First-principles data

compound & symmetry & system & functional & result \\
\hline
tetragonal PdSc$_{2}$Sb$_{3}$ & No. 115 & (001) biaxial strain, ε$_{∥}$ = +1.5%, ε$_{⊥}$ = 0 & HSEsol & density of states within about 0.2 eV of the Fermi level 0.448 states/eV per atom \\
TaRuCo2 & P4/mmm & - & BEEF-vdW & lowest optical phonon at the zone centre (negative if imaginary) 136.3 cm⁻¹ \\
rhombohedral Bi$_{6}$OsO$_{12}$ & No. 148 & - & LDA & density of states within about 0.4 eV of the Fermi level 0.314 states/eV per atom \\
rhombohedral Ga$_{4}$CdSb$_{4}$Se & No. 160 & - & N12 & calculated band gap 0.00 eV \\